DFT results

orthorhombic As₂S₅ (space group Fdd2), Se_S defect (next to 2 As), sublattice concentration 1/30 by PBE0 → computed widest gap near the Fermi level 3.767 eV, computed gap between filled and empty levels 3.767 eV [observed: undoped As2S5 (amorphous): optical gap = 2.2 eV (optical absorption edge)]
monoclinic MgCd₂Zn₃O₆ (space group Pm), Cu_Cd defect (site 1 of 2), sublattice concentration 1/4 by HISS → computed widest gap near the Fermi level 2.598 eV, computed gap between filled and empty levels 2.598 eV, net spin moment of the cell 1 μB, largest spin moment on one atom 0.788 μB
Zn2SiO4 (space group I-42d), Ge substituting for Zn, 1 in 8 by DD-RSH-CAM → computed widest gap near the Fermi level 4.634 eV, computed gap between filled and empty levels 4.634 eV [observed: undoped Zn2SiO4 (willemite, R-3): band gap = 5.4 eV]
NaAuPbTe2 (space group P-1) by r²SCAN → computed widest gap near the Fermi level 1.286 eV, computed gap between filled and empty levels 1.286 eV
Hf₂PtSe₄Te₂, Bi_Te defect (next to 2 Hf and 1 Pt) in a sheet, sublattice concentration 1/10 by r²SCAN → computed widest gap near the Fermi level 0.526 eV, computed gap between filled and empty levels 0.000 eV
trigonal Sc₆WSb₂ (space group P31m), neutral Sb_Sc defect (12-fold site), 27-atom host supercell by r2SCAN0 (remark: doubtful) → computed widest gap near the Fermi level 1.055 eV, computed gap between filled and empty levels 1.055 eV
orthorhombic ordered Cd₀.₂₅Zn₀.₇₅Te (space group Pmm2), neutral V_Te defect (next to 2 Cd and 2 Zn), 32-atom host supercell by PBEsol → computed widest gap near the Fermi level 1.487 eV, computed gap between filled and empty levels 1.487 eV
monoclinic RbSiH₃ (space group P2₁/m), neutral V_H defect (site 2 of 2), 30-atom host supercell by LDA (remark: doubtful) → computed widest gap near the Fermi level 0.897 eV